{"compound": "Sr2HfTe4", "space_group": "Pbam", "system": "neutral O interstitial, 28-atom cell, from the pure elements", "method": "PBEsol", "formation energy E_f [eV]": -2.50}
{"compound": "(010) Al6PAs5 surface", "space_group": "Cm, No. 8", "system": "12.0 Å film", "method": "LDA", "electron affinity χ [eV]": 4.62}
{"compound": "BaSrMgIn", "space_group": "F-43m", "system": "(110) surface, 11.7 Å film", "method": "HSE06", "calculated energy gap [eV]": 0.00}
{"compound": "CaSiF6", "space_group": "R-3", "system": "neutral Ca vacancy, 32-atom cell", "method": "r2SCAN", "calculated largest gap near E_F [eV]": 8.495, "calculated energy of the lowest unoccupied state relative to the highest occupied state [eV]": 0.000}
{"compound": "scheelite-type barium molybdate", "system": "P dopant on a Mo site (P_Mo), 1 in 4", "method": "HSE06", "calculated largest gap near E_F [eV]": 3.881, "calculated energy of the lowest unoccupied state relative to the highest occupied state [eV]": 1.124, "total spin magnetic moment of the cell [μ_B]": 1, "largest atomic spin magnetic moment [μ_B]": 0.198, "observed": "undoped BaMoO4 (scheelite, I41/a): optical gap = 4.47 eV (powder, ball-milled 30 min at 850 rpm, crystallite size 27 nm, UV-Vis absorption)"}
{"compound": "Ag2CdSnS4", "space_group": "I-42m", "system": "Bi substituting for S, 1 in 16", "method": "r2SCAN", "remark": "doubtful", "total spin magnetic moment of the cell [μ_B]": 0.333, "largest atomic spin magnetic moment [μ_B]": 0.102}
{"compound": "(110) Sr4AuGa surface", "space_group": "P4/mmm, No. 123", "system": "10.9 Å film", "method": "r2SCAN", "vacuum work function [eV]": 2.62}
{"compound": "(001) AuBiTe surface", "space_group": "P2_13, No. 198", "system": "10.3 Å film", "method": "HSE12s", "electron affinity χ [eV]": 4.35}